First-principles data

Compound	Symmetry	Functional	Remark	Energy of mixing from La3InN and Y3InN in the Pm-3m structure [meV/atom]
tetragonal La2YInN	P4/mmm	HSEsol	doubtful: it includes the strain energy of another functional's geometry	30.53
tetragonal LaY2InN	P4/mmm	PET-OMAD-S (machine-learned potential)	doubtful: the cell and its end members may not have kept one structure	64.34